Formula & Symmetry & System & Functional & Remark & Result \\
\hline
KLiMgS2 & I-4m2 & - & GGA-PBEsol & - & calculated bandgap 3.06 eV \\
Mg2PbGePAs3 & P1, #1 & - & r²SCAN & without LO-TO splitting & maximum zone-center phonon frequency (no LO-TO splitting) 356 cm⁻¹ \\
CaSnAs2 & I-42d, #122 & - & vdW-DF-cx & doubtful: it relaxed to a cell whose proportions differ from the given one's by over 8% & formation energy from the elements -0.47 eV atom⁻¹ \\
Sc2Si4O11 & P-1, #2 & - & r2SCAN+D3(BJ) & without LO-TO splitting & maximum zone-center phonon frequency (no LO-TO splitting) 1088 cm⁻¹ \\
Al5C3N & P63mc, #186 & (10-10) biaxial strain, ε = +3% & GGA-PBEsol & - & elastic strain energy 21.89 meV/atom; average in-plane stress (σxx + σyy)/2 (tensile > 0) 9.885 GPa \\
ordered In0.5Ga0.5P0.5As0.5 & Pmm2, #25 & -1.2% [001] uniaxial strain & PBEsol on HSE06 bands + spin-orbit coupling & - & isotropically averaged electron mobility μe at 300 K 4184 cm2/V·s; longitudinal electron mobility (parallel to stress, 300 K) 4440 cm2/V·s; average μe perpendicular to the stress direction at T = 300 K 4055 cm2/V·s; orientation-averaged mobility of holes at 300 K 385.7 cm2/V·s; μh along the stress axis at 300 K 275.2 cm2/V·s; mean hole mobility transverse to the applied stress at 300 K 440.9 cm2/V·s \\
Na2HgTe2 & I4/mmm & - & r2SCAN+D3(BJ) & - & calculated bandgap 1.24 eV \\
CdBe4S2Se3 & Imm2, #44 & - & GGA-PBEsol & - & bulk modulus B0 79 GPa \\
SrAl2O4 & P6322, #182 & - & r²SCAN & - & CBM effective mass 0.45 m_0 \\
Ir3RhIn4 & Im-3m, #229 & - & GGA-PBEsol & - & volume 16.5 Å³ per atom \\
FrCdCl3 & P63/mmc, #194 & - & r2SCAN-L & - & calculated bandgap 4.01 eV \\
Li2MgSnSe3S & P1 & - & N12 & - & direction-averaged hole mass mh (harmonic mean) 0.613 m_0 \\
LiScAlBiO6 & R3, #146 & -3% [1-100] uniaxial strain & SOGGA & - & calculated minimum direct band gap 1.410 eV \\
KCaBiI6 & P312, #149 & - & r2SCAN+D3(BJ)-ATM & - & calculated minimum direct band gap 3.239 eV \\
Rb2MgH4 & I4/mmm, #139 & - & GGA-PBEsol & - & calculated bandgap 3.14 eV \\
chalcopyrite ZnSiN2 & - & (110) biaxial strain, ε = +2% & GGA-PBEsol & - & volume 10.5 Å³ per atom \\
La4Zr4Bi3Pb & I4mm, #107 & - & GGA-PBEsol & - & electronic density of states near the Fermi level (within about 0.4 eV) 1.069 states/eV per atom; shear modulus (VRH average) 27.27 GPa; Hill Young's modulus EH 72.52 GPa; maximum zone-centre phonon frequency ω_max of the modelled cell 198.7 cm⁻¹; mixing energy relative to LaZrBi and LaZrPb in the P4/nmm structure -1.565 meV/atom; Hill-averaged Poisson ratio 0.330 \\
Zr2PtH2 & I4/mmm, #139 & - & GGA-PBEsol & - & electronic density of states near the Fermi level (within about 0.2 eV) 0.679 states/eV per atom; shear modulus (VRH average) 36.83 GPa; Hill Young's modulus EH 102.6 GPa; elastic stiffness constant C11 191.6 GPa; elastic stiffness constant C12 122.0 GPa; elastic stiffness constant C13 148.0 GPa \\
AlGe & Cmc21, #36 & - & r²SCAN & - & calculated bandgap 0.00 eV \\
Ge3Si2C & I-4m2, #119 & (001) biaxial strain, ε = -1% & MVS & - & electronic density of states near the Fermi level (within about 0.2 eV) 0.015 states/eV per atom \\
NaAgC2N2 & R-3m, #166 & - & GGA-PBEsol & - & mean electronic dielectric constant ε∞ 3.217; mean long-wavelength refractive index 1.794; birefringence (ne − no) 0.060 \\
Ca2AsF & Pmmn, #59 & - & PET-MAD-S 1.6 (machine-learned potential) & - & volume 22.4 Å³ per atom \\
K2TaRuO6 & Fm-3m, #225 & - & SevenNet-0 (machine-learned potential) & not the ground state & vL (polycrystal) 7.083 km/s; transverse elastic wave velocity in the polycrystal 3.969 km/s; ΘD (elastic) 564.3 K \\
YCuOS & R-3m, #166 & - & SevenNet-l3i5 (machine-learned potential) & - & volume 15.6 Å³ per atom \\